DFT (PBE) run on GaAl3Sb2As2 (Amm2) finished: volume = 26.7 Å³ per atom
DFT (PBE) run on Ga3AsSb2 (P3m1) finished: volume = 28.0 Å³ per atom
HSE06@PBE run on Zn4Sn2SiGeO12 (R3), at 2.5 gigapascals finished: theoretical band gap = 3.40 eV
mBJ run on SnSiO4 (Cc) (remark: doubtful) finished: hole mass (harmonic mean over directions) = 5.234 m_e
PET-MAD-S 1.6 (machine-learned potential) run on VNbCP (P-6m2), biaxially strained by -0.8% in the (10-10) plane finished: energy relative to the unstrained cell = 2.337 meV/atom, mean in-plane stress, positive in tension = -3.671 GPa
DFT (PBEsol) run on BaSrW2O6 (P4/mmm), on the lattice of BaSrV2O6 finished: mean distance to the nearest neighbour = 2.084 Å, mean distance from the W site to its 6 nearest neighbours = 1.933 Å
TPSS run on alpha-titanium(II) oxide, biaxially strained by -3% in the (001) plane finished: theoretical band gap = 0.00 eV
DFT (r2SCAN) run on WZ indium(III) arsenide, biaxially strained by -3% in the (0001) plane finished: energy relative to the unstrained cell = 21.42 meV/atom, mean in-plane stress, positive in tension = -4.159 GPa
PET-OMat-S (machine-learned potential) run on HfZrSi2O8 (I-4m2), biaxially strained by -1.5% in the (110) plane finished: energy relative to the unstrained cell = 5.081 meV/atom, mean in-plane stress, positive in tension = -4.941 GPa
DFT (PBE) run on wurtzite zinc(II) selenide (P63mc), biaxially strained by -2% in the (0001) plane (remark: doubtful) finished: static permittivity = 10.1 [measured: unstrained ZnSe (F-43m): static permittivity 9.25 (296 K, below 20 Hz, capacitance)]
BLYP run on ZrHf4N5 (R-3m) finished: density of states within about 0.2 eV of the Fermi level = 0.329 states/eV per atom
DFT (r2SCAN) run on ZrTiMo2Si4 (Pmm2), uniaxially strained by -1% along [001] finished: density of states within about 0.2 eV of the Fermi level = 0.521 states/eV per atom, energy relative to the unstrained cell = 0.729 meV/atom, uniaxial stress, positive in tension = -1.310 GPa
DFT (PBEsol) run on cubic perovskite yttrium monoaluminate finished: lowest optical phonon at the zone centre (negative if imaginary) = -80.07 cm⁻¹
DFT (PBEsol) run on Zn2BVO6 (R3) finished: energy of formation = -1.98 eV per atom
r2SCAN+D3(BJ) run on Nb5CN4 (R-3m) finished: density of states within about 0.2 eV of the Fermi level = 0.396 states/eV per atom
PET-OMat-S (machine-learned potential) run on IrNiSi2 (Pmm2) finished: volume = 12.8 Å³ per atom